| Crystal | Case | Theory | Remark | Reaction barrier from the adsorbed state [eV] |
|---|---|---|---|---|
| pristine TiN(100) | reaction [C2H6N]* + Ru(EtCp)(NC4H4) → EtCp* + [C2H6N]Ru(NC4H4) (Ru(EtCp)(NC4H4) = (ethylcyclopentadienyl)(pyrrolyl)ruthenium) at a full inhibitor layer of bis(dimethylamino)dimethylsilane (bound by SiMe2(NMe2)2 → SiC4H12N* + C2H6N*; 1.1 per nm²), surface cell area 1.78 nm² | optB88-vdW//r2SCAN+rVV10 | not checked against measurements; from a constrained structure, not a true saddle; its electronic state is in doubt | 3.86 |